Computed values

At the HSE06 hybrid DFT level, Cd2Sn2SeS2Te (P4mm, no. 99) (remark: doubtful: it includes the strain energy of another functional's geometry) shows an E_mix (ref. Cd2Sn2Se3Te and Cd2Sn2S3Te, both P4mm) of 8.173 meV/atom.